First-principles data

* MgScAlO4 (R3m, #160), Cd replacing Al, substitution level 1/4: PET-OMat-S (machine-learned potential) substitution energy E_sub 6.9 eV
* ScSi2NbO8 (I-4m2, #119), Ta replacing Nb, substitution level 1/4: LAK (remark: doubtful: it includes the strain energy of another functional's geometry) substitution energy E_sub -0.8 eV